Computed values

Within LDA, half-Heusler MgNiSb is found to have a density of states within about 0.2 eV of the Fermi level of 0.453 states/eV per atom and a mean Fermi velocity of 7.072 10⁵ m/s.